Simulation summary

crystal; space group; functional; result
MgV4S8; F-43m; DFT (r2SCAN); "principal EFG component V_zz at the Mg site 0.00 ×10²¹ V/m²; principal EFG component V_zz at the V site -0.77 ×10²¹ V/m²; V quadrupolar asymmetry parameter η_Q 0.00; abs(C_Q) for V 0.973 MHz; highest-frequency V NQR line 0.209 MHz"
Co₃Cu₃O₁₆Te₂; No. 1; r2SCAN+U; "Pugh's ductility index (B/G) 1.78; longitudinal sound velocity v_L 6.22 km s⁻¹; v_t 3.53 km s⁻¹; Debye-averaged speed of sound 3.92 km s⁻¹; Debye characteristic temperature 533 K; minimum phonon thermal conductivity 1.5 W/mK"